Calculated properties

## Ag2PbBr4 (space group C2/m), Cl substituting for Br (2-fold site), 1 in 16
r2SCAN results
computed max. energy gap near E_F: 2.799 eV
computed highest occupied to lowest unoccupied eigenvalue gap: 2.799 eV